{"formula": "Ba5Dy8Zn4O21", "sg": "#87", "xc": "PBE0", "E_form [eV per atom]": -3.0}
{"formula": "L21 Ni2HfAl", "xc": "r²SCAN, from the Fermi surface", "average plasma frequency ωp [eV]": 4.79}
{"formula": "PaAs", "sg": "#225", "xc": "linear response in PBEsol", "λep": 0.07}
{"formula": "LuGaO3", "sg": "#185", "xc": "DD-RSH-CAM with spin-orbit coupling", "computed Eg [eV]": 6.0}
{"formula": "AgGaTeSe", "sg": "#24", "xc": "derived from AMSET without the carriers' screening of phonons (r²SCAN's bands fitted to HSE06's, with spin-orbit coupling), and from the phonons' Boltzmann equation (r²SCAN+rVV10)", "maximum p-type thermoelectric figure of merit at 600 K (κL scaled from 300 K)": 1.13}
{"formula": "Nb2WMo", "sg": "#225", "xc": "r²SCAN, for the best-conducting or the mean polarisation", "remark": "above a zero of ε1 at 2.14 eV that is too damped to count", "energy of the first plasmon for the polarisation of highest conductivity or averaged over polarisations [eV]": 11.99}
{"formula": "Th6N5", "sg": "#12", "case": "(131) surface plane", "xc": "r²SCAN", "vacuum work function [eV]": 2.2}
{"formula": "Ho3S2", "sg": "#166", "case": "(01-18) surface plane", "xc": "r²SCAN", "specific surface energy [J m-2]": 1.0}
{"formula": "alpha-SrUO4", "xc": "HSE", "magnetization M [Bohr magnetons per atom]": 0.0}
{"formula": "ScMn6Ge6", "sg": "#191", "xc": "r²SCAN", "ratio of the second-largest to the largest principal plasma energy": 1, "solar-weighted absorptance of a planar surface [%]": 46, "daylight transmittance at a film thickness of 10 nm [%]": 25, "localized surface plasmon resonance quality factor −ε1/ε2 at 800 nm": 0.00, "reflectivity R(λ = 800 nm) [%]": 56, "ΔR between polarizations at 800 nm [points]": 11}
{"formula": "MgBe2Se3", "sg": "#36", "case": "temperature: 300", "xc": "r²SCAN+rVV10", "lattice contribution to the c-axis thermal conductivity at 300 K from Boltzmann transport theory at the r2SCAN level [W/(m·K)]": 20.75}
{"formula": "Ho6OsO12", "sg": "#148", "xc": "r²SCAN", "remark": "4f moments left out; the magnetic order is undecided", "site magnetic moment (max.) [μB]": 0.91, "saturation magnetisation μ_0M_s [T]": 0.09, "energetic preference for ferromagnetism over the lowest-lying alternative ordering [meV per magnetic atom]": -1}